First-principles data

Task: estimate the PBEsol+DMFT at 600 K with a fixed double counting, paramagnetic result for Be<sub>2</sub>Ti<sub>3</sub>Si<sub>3</sub> in Cmcm.
Answer: DMFT gap in the paramagnetic phase 0.0 eV, DMFT quasiparticle mass enhancement m*/m<sub>b</sub> 1.15, γ per formula unit (DMFT) 6.7 mJ/(mol K²), largest single-axis instantaneous local moment from dynamical mean-field theory 1.66 μB and largest PM-state long-lived site magnetic moment along one axis calculated with DMFT 0.09 μB

Q: What does r2SCAN+DMFT at 600 K with a fixed double counting, paramagnetic give for Ti2GeN in P63/mmc?
A: The DMFT gap in the paramagnetic phase is 0.0 eV, the DMFT quasiparticle mass enhancement m*/m<sub>b</sub> is 1.16, the γ per formula unit (DMFT) is 5.3 mJ/(mol K²), the largest single-axis instantaneous local moment from dynamical mean-field theory is 1.54 μB and the largest PM-state long-lived site magnetic moment along one axis calculated with DMFT is 0.05 μB.

Task: estimate the r2SCAN+DMFT at 600 K with a fixed double counting, paramagnetic result for Mn6Si2B in P-62m.
Answer: DMFT gap in the paramagnetic phase 0.0 eV, largest single-axis instantaneous local moment from dynamical mean-field theory 2.76 μB and long-lived local magnetic moment (DMFT) 2.23 μB

Q: What does r2SCAN+DMFT at 600 K with a fixed double counting, paramagnetic give for σ-AlTa<sub>2</sub> in P4<sub>2</sub>/mnm (double counting: fixed, bands: r2scan, kelvin: 600)?
A: The DMFT gap in the paramagnetic phase is 0.0 eV and the DMFT quasiparticle mass enhancement m*/m<sub>b</sub> is 1.06.
Experimentally, AlTa2 (P42/mnm) has a band gap of 0 eV (metallic, no gap).

Q: What does r2SCAN+DMFT at 600 K with a fixed double counting, paramagnetic give for Ir<sub>2</sub>Ba<sub>4</sub>O<sub>9</sub> in P321 (double counting: fixed, kelvin: 600)?
A: The DMFT gap in the paramagnetic phase is 0.0 eV, the largest PM-state long-lived site magnetic moment along one axis calculated with DMFT is 1.12 μB and the largest single-axis instantaneous local moment from dynamical mean-field theory is 1.73 μB.

Task: estimate the PBEsol+DMFT at 600 K with a fixed double counting, paramagnetic result for InZn<sub>2</sub>Ti<sub>2</sub> in P4/m (double counting: fixed, bands: pbesol, kelvin: 600).
Answer: DMFT gap in the paramagnetic phase 0.0 eV, DMFT quasiparticle mass enhancement m*/m<sub>b</sub> 1.34, γ per formula unit (DMFT) 8.8 mJ/(mol K²), largest PM-state long-lived site magnetic moment along one axis calculated with DMFT 0.37 μB and largest single-axis instantaneous local moment from dynamical mean-field theory 1.74 μB

Q: What does PBEsol+DMFT at 600 K with a fixed double counting, paramagnetic give for Mn2As in P4/nmm?
A: The DMFT gap in the paramagnetic phase is 0.0 eV, the largest single-axis instantaneous local moment from dynamical mean-field theory is 3.82 μB and the long-lived local magnetic moment (DMFT) is 3.70 μB.

Task: estimate the r2SCAN+DMFT at 600 K with a fixed double counting, paramagnetic result for Ni<sub>5</sub>Lu in P6/mmm.
Answer: DMFT gap in the paramagnetic phase 0.0 eV, largest single-axis instantaneous local moment from dynamical mean-field theory 1.01 μB and largest PM-state long-lived site magnetic moment along one axis calculated with DMFT 0.15 μB